crystal	space group	system	theory	result
rhombohedral NaBrF6	R-3m	-	r²SCAN	formation energy per atom -1.44 eV/atom
tetragonal MgAg2SiTe4	I-42m	[110] axis strained uniaxially by -0.5%	LDA	conduction-band effective mass 0.09 m₀
rhombohedral Pb3NiO4	R-3c	-	HSEsol	net magnetization 0.25 Bohr magnetons per atom
triclinic C4H8N2O2Se	P-1	-1% isotropic strain within the (010) plane	HSE06+D3	calculated direct gap Eg,dir 3.549 eV; mean biaxial stress (tension positive) -0.197 GPa